First-principles data

Q: What does r²SCAN give for TaC (tantalum carbide) (Fm-3m)?
A: The ⟨q_Bader⟩ (Ta) is 2.00 e and the ⟨q_Bader⟩ (C) is -2.00 e.

Q: What does DD-r2SCAN give for a F–Ge defect pair (F_i–Ge_Zr) in m-zirconia (in its lowest form at each charge) (remark: not checked against measurements)?
A: The ΔV_rel (q = -1, E_F = E_V) is -2.6 Å^3, the charge-state -1 relaxation volume, Fermi level pinned to the conduction band edge is -2.9 Å^3, the dE_f/dε_∥ ((001) biaxial strain, tension positive, charge state -1, E_F = E_VBM) is 178 meV/% and the dE^f/dε under [100] uniaxial tension, charge state -1, E_F = E_V is 90 meV/%.

Q: What does r²SCAN give for H at the Σ11 (332)[1-10] symmetric tilt grain boundary in bcc Mo (most stable site, one solute atom per 0.93 nm²)?
A: The solute-to-nearest-Mo distance for the H solute is 1.98 Å, the Bader charge of the H solute is -0.48 e and the Voronoi polyhedral volume of the H solute atom is 10.0 Å^3.

Task: estimate the r2SCAN+rVV10 with HSE06 band edges result for a Cr interstitial defect (Cr_i) in As2Se3 (arsenic triselenide) (C2/m) (remark: a lower state may be missing; a further charge may be stable; a charge may not be stable; this method missed its lab check).
Answer: lowest thermodynamically stable charge state -1 e

Task: estimate the HSE result for a dangling bond of O3≡Ge• type near the Ge(001)/GeO2 interface (3.7 Å into the amorphous GeO2 from interface 2, total charge 0, reaction: Ge• + NH3 → Ge-NH2 + H) (remark: one path at one site in one model; the bonds that change differ from those named; an end point may not be fully relaxed; the end is hardly a minimum; the products have a lower arrangement; not checked against measurements).
Answer: formation energy of the final state from the neutral dangling bond and gas-phase NH3 1.47 eV

Q: What does unimolecular rate theory on r2SCAN-D4//PBE0-D3(BJ) give for gaseous Pt(CH3)2(cod) (10 Pa in 100 Pa of N2, cod: 1,5-cyclooctadiene) (remark: the same calculation in ωB97M-V missed its lab check on main-group rates; faster routes may be missing)?
A: The log10(k_max / s⁻¹) for total one-step unimolecular decomposition at 100 °C, with k_max an upper bound is -13.0, the log10(k_max / s⁻¹) for total one-step unimolecular decomposition at 200 °C, with k_max an upper bound is -6.0, the log10(k_max / s⁻¹) for total one-step unimolecular decomposition at 300 °C, with k_max an upper bound is -1.4, the log10(k_max / s⁻¹) for total one-step unimolecular decomposition at 400 °C, with k_max an upper bound is 1.7 and the lower bound on decomposition temperature T_dec, defined by a total one-step unimolecular rate of 0.01 s⁻¹ is 285 °C.

Q: What does HSE give for an oxygen–aluminum divacancy (Vac_O–Vac_Al) in theta-alumina (C2/m) (charge +1, spin 1, on the Al site with 4 O at a mean 1.77 Å and the O site with 3 Al at a mean 1.83 Å, about C1 symmetry, nucleus: O with 3 Al at 1.79 to 1.94 Å, 4.8 Å from the atom with the most spin)?
A: The principal component of A(¹⁷O) with the smallest absolute value is 14.1 MHz, the intermediate-magnitude principal value of the ¹⁷O hyperfine tensor is 14.2 MHz, the principal component of A(¹⁷O) with the largest absolute value is -103 MHz and the core-polarization contribution to the ¹⁷O isotropic hyperfine coupling constant is 33.0 MHz.

Q: What does rev-vdW-DF2 give for an adlayer of SiF on Ni/Si-terminated NiSi(111) (1.16 nm² cell) (remark: not checked against measurements)?
A: The average formation energy per adsorbate at a coverage of 0.9 nm⁻², relative to gas-phase HF, SiH4 and H2 is -2.05 eV, the average formation energy per adsorbate at a coverage of 3.5 nm⁻², relative to gas-phase HF, SiH4 and H2 is -1.79 eV, the average formation energy per adsorbate at a coverage of 6.9 nm⁻², relative to gas-phase HF, SiH4 and H2 is -1.55 eV, the average formation energy per adsorbate at a coverage of 8.6 nm⁻², relative to gas-phase HF, SiH4 and H2 is -1.49 eV, the average formation energy per adsorbate at a coverage of 10.4 nm⁻², relative to gas-phase HF, SiH4 and H2 is -1.47 eV and the average formation energy per adsorbate at a coverage of 13.0 nm⁻², relative to gas-phase HF, SiH4 and H2 is -1.17 eV.

Q: What does B2GP-PLYP-D3(BJ)//ωB97X-D3(BJ) give for the gas-phase ion-pair formation e⁻ + SnMe(NH2)2 → SnMe(NH2)⁺ + NH2⁻ + e⁻ (remark: not checked against measurements)?
A: The thermochemical threshold E_th(0 K) is 8.89 eV.

Q: What does HSE06 on r2SCAN geometries give for GaAs (F-43m) with O on 6.25% of the As sites (1.4×10²¹ cm⁻³) (periodic array of neutral dopants, at the undoped r2SCAN lattice, no spin-orbit coupling) (remark: not checked against measurements; its carriers are neither clearly free nor bound)?
A: The change in VBM energy due to doping, with the host atom cores as reference is -0.154 eV, the unfolded spectral weight of the valence band maximum is 85 % and the O character at the top of the valence band is 1.9 %.

Task: estimate the DLPNO-CCSD(T)/CBS//B3LYP-D4 plus ωB97M-V/SMD solvation result for the aqueous cleavage of the B-N bond of B(OH)2-NHSiH3 (a cluster model of SiBN) by water (3 further explicit waters, in pure water, associative path) (remark: this method missed its lab check).
Answer: G(reactant complex) − G(separated reactants) at 25 °C 15.3 kJ mol⁻¹, ΔG for forming the first intermediate, an adduct, from the separate reactants at 25 °C 72.1 kJ mol⁻¹, Gibbs free energy of TS2 (3 H transfers) relative to the separated reactants at 25 °C 96.1 kJ mol⁻¹, G_rel of intermediate 2 (adduct, 25 °C, reference: reactants at infinite separation) 24.3 kJ mol⁻¹, ΔG‡ for B-N bond cleavage via TS3 measured from the separated reactants at 25 °C 34.1 kJ mol⁻¹ and Gibbs energy ΔG of the post-reactive complex relative to the reactants at infinite separation (25 °C) 0.6 kJ mol⁻¹

Task: estimate the r²SCAN result for a Zn atom (bonded to 3 O and 1 H; to 4 O without the defect; 1.70 Å from the defect) at an O vacancy holding two H (charge +2; as one H on metal and a hydroxyl; the missing O was bonded to 1 In, 1 Ga and 2 Zn; nearest metals Ga at 1.9 Å, Zn at 2.1 Å, Zn at 2.5 Å, In at 2.6 Å and Ga at 3.5 Å) in a-InGaZnO4 cooled at a rate of 3 × 10¹² K/s (remark: not checked against measurements; a learned potential made the glass; includes a lasting rearrangement of the glass; without the cell's charged background, about 0.2 eV higher per unit of positive charge; with the core hole its sign may differ).
Answer: initial-state Zn 1s core-level shift (CLS) from the mean Zn binding energy in the defect-free film 0.44 eV and initial-state Zn 1s core-level shift (CLS) from the same atom's binding energy in the pristine structure 0.46 eV

Task: estimate the PBE0-D3(BJ)//ωB97X-D3(BJ) result for dissociative electron ionisation of an isolated CHFClI molecule into CHClI⁺, atomic fluorine and 2 outgoing electrons.
Answer: thermochemical threshold E_th(0 K) 12.45 eV

Task: estimate the CCSD(T)//ωB97X-D3(BJ) result for the gas-phase dissociative electron attachment e⁻ + SnH(OMe) → SnH + OCH3⁻ (remark: not checked against measurements).
Answer: thermochemical threshold E_th(0 K) 1.80 eV

Q: What does optB88-vdW//rev-vdW-DF2 give for the SiH3 adsorbate on the Si termination of TiSi2(111) (C54 structure) with an existing chlorine adlayer of 10.3 atoms nm⁻² (1.36 nm² cell) (remark: the same calculation in rev-vdW-DF2 missed its lab check on clean surfaces; the surface itself rearranges; the layer rearranges into a lower form than its reference; the layer has a lower arrangement that the search missed; may include a further rebuilding of the surface)?
A: The E_form using SiH4 gas and H2 gas as references is 0.26 eV and the ΔΔE_ads vs. clean surface (positive = weaker binding) is 0.61 eV.

Q: What does ωB97M-V//ωB97X-D3(BJ) give for the gas-phase dissociative electron attachment e⁻ + Si(OH)2(OEt)2 → Si(OH)2(OEt) + OEt⁻ (remark: not checked against measurements)?
A: The thermochemical threshold E_th(0 K) is 3.77 eV.

Q: What does optB88-vdW//rev-vdW-DF2 give for the reaction CNH* → NH* + C* on Ir(111) (remark: the same calculation in rev-vdW-DF2 missed its lab check)?
A: The forward activation barrier from the adsorbed reactant is 1.98 eV.

Task: estimate the r2SCAN ΔSCF on r2SCAN+rVV10 geometries result for a C atom (in C2H5; bonded to 2 H and C, and to Si of the surface) of reacted AlEt3 (split into C4H10Al (on O) and C2H5 (on Si)) on amorphous SiO2 surface at a coverage of 4.1 Si-CH3 groups per nm² (coverage 0.69 per nm²) (remark: not checked against measurements; one small patch, and a learned potential made the glass; other products may be lower).
Answer: XPS chemical shift of C 1s with respect to C bound to 2 H, C and Al in gaseous triethylaluminium 0.05 eV, initial-state part of the C 1s shift (relative to C bonded to 2 H, C and Al in gaseous AlEt3) 0.77 eV and final-state (screening) part of the C 1s shift (relative to C bonded to 2 H, C and Al in gaseous AlEt3) -0.72 eV

Task: estimate the HSE06 on r2SCAN geometries result for an H atom (neighbours Ga at 1.68 Å (which has 4 O), Ga at 1.70 Å (4 O); nearest O at 2.47 and 2.52 Å) at an O vacancy holding one H (charge 0; as H on metal; the missing O was bonded to 1 In and 2 Ga; nearest metals Ga at 1.6 Å, Ga at 1.7 Å, In at 2.9 Å, Ga at 3.1 Å and Ga at 3.2 Å) in amorphous ternary oxide containing indium and gallium in a mole ratio of 1 to 2 (remark: a learned potential made the glass; this form is never the stable one in HSE06).
Answer: s-like net spin within the atom's PAW radius 0.002 electrons

Task: estimate the rev-vdW-DF2 result for CH3CHOH adsorbed on Cl-precovered Rh(111) with 6.0 Cl atoms per nm² (1.01 nm² cell).
Answer: q_ads (Bader) 0.03 e, work function change upon adsorption, ΔΦ -0.20 eV and highest harmonic vibrational frequency of the adsorbate 3180 cm-1

Task: estimate the CCSD(T)//ωB97X-D3(BJ) result for dissociative electron attachment to gas-phase ScO(OH) yielding O⁻ and Sc(OH) (remark: not checked against measurements).
Answer: thermochemical threshold E_th(0 K) 5.16 eV

Q: What does GGA-PBEsol give for the Mg–vacancy pair (Vac_Ti–Mg_Ti) in alpha-titanium (in the lowest form on its migration path) (remark: a rival form or path lies close; this method missed its lab check)?
A: The relaxation volume ΔV_rel is -3.3 Å^3.

Task: estimate the HSE result for a F–vacancy defect pair (F_i–Vac_Ge) in zinc-blende Si0.5Ge0.5 (F-43m) (an ordered alloy, in its lowest form at each charge) (remark: the spin is unsure; not checked against measurements).
Answer: minimum principal component of the elastic dipole tensor, charge state -1, Fermi level at the valence band maximum (positive for expansion) -5.2 eV, middle eigenvalue of the elastic dipole tensor, charge state -1, E_F at the valence band maximum (positive for lattice expansion) -4.9 eV and highest elastic dipole principal value for the defect with charge -1, Fermi level at the top of the valence band (expansion positive) 6.1 eV

Task: estimate the HSE result for tetragonal P42/nmc HfO2 with In substituting 12.5% of the cation sites and charge-compensating vacancies on 3.12% of the O sites (stress-free, one quasi-random Hf28In4O62 cell) (remark: not checked against measurements; the tetragonal cell is distorted, and is tetragonal only on average).
Answer: short lattice constant of the pseudocubic cell 5.091 Å, b_pc (a_pc ≤ b_pc ≤ c_pc) 5.095 Å and longest pseudocubic axis 5.144 Å